First-principles data

Within DFT-HSE06, Ca3 I8 Sn1 (space group #166) is found to have a computed VBM–CBM gap of 2.69 eV. Ba1 Cd1 H4 (space group #14) was studied in DFT-r2SCAN, where its magnetic moment per atom equals 0.00 Bohr magnetons per atom. Ba1 K1 S4 V1 (space group #11) was studied in DFT-PBE, where its mass per unit volume equals 2.81 g cm⁻³, its formation energy with respect to competing phases equals -42 meV per atom and its cohesive energy (E_coh) equals 4.31 eV/atom. Pt1 Rh1 Si1 (space group #62) was studied in DFT-r2SCAN, where its formation energy per atom equals -0.73 eV/atom. Cu3 S4 Sn1 (space group #31) was studied in DFT-PBE, where its mass per unit volume equals 4.60 g cm⁻³, its formation energy with respect to competing phases equals -8 meV per atom, its cohesive energy (E_coh) equals 3.58 eV/atom and its density of states at the Fermi level equals 0.46 per eV per atom. In the lab, Cu3 S4 Sn1 (kuramite, I-42m) shows a density of 4.56 g/cm³. SrCuSi (space group P-6m2) was studied in DFT-r2SCAN, where its atomic volume equals 22.6 A^3/atom. Within r2SCAN+rVV10, Au2 Hg1 S2 (space group #19) is found to have a magnetic moment per atom of 0.00 Bohr magnetons per atom. digold sulfide (Au2S) (space group #224) was studied in HSE06+D3, where its formation energy per atom equals 0.03 eV/atom. Within HSEsol, Ag4 Mg1 Sn1 Te4 (space group #166) is found to have a computed direct band gap of 1.29 eV, a mass per unit volume of 6.94 g cm⁻³ and a formation energy with respect to competing phases of 14 meV per atom. Within DFT-r2SCAN, Eu2CdZn (space group Fm-3m) is found to have a magnetic moment per atom of 0.00 Bohr magnetons per atom. cubic perovskite potassium trifluorocobaltate(II) was studied in r2SCAN linear response, where its T_N^MFA (linear response) equals 293 K. Within DFT-r2SCAN, Al1 Fe1 Sm1 (space group #38) is found to have an atomic volume of 19.4 A^3/atom.